DFT results

LaAg$_3$Ti$_4$O$_{12}$ (Im$\bar{3}$, #204) was studied in DFT (r2SCAN), where its titanium 3d occupation number per atom equals 1.9, its Ti 3d-band center vs. E$_F$ (occupied states) equals -4.47 eV, its oxygen 2p occupation number per atom equals 4.9 and its O 2p-band center vs. E$_F$ (occupied states) equals -3.68 eV.

CsYZnTe$_3$ (Cmcm, #63) was studied in r2SCAN+rVV10, where its second-order elastic constant C$_{44}$ equals 7.5 GPa, its second-order elastic constant C$_{55}$ equals 18.1 GPa and its second-order elastic constant C$_{66}$ equals 15.7 GPa.

Ti$_2$WSi$_6$ (C222, #21) was studied in DFT (r2SCAN), where its interband ε$_2$ at 3 eV equals 19 and its interband ε$_2$ at 5 eV equals 23.

Within DFT (r2SCAN), YbCrPoO$_6$ (P$\bar{3}$1c, #163) is found to have a magnetization M of 0.00 Bohr magnetons per atom.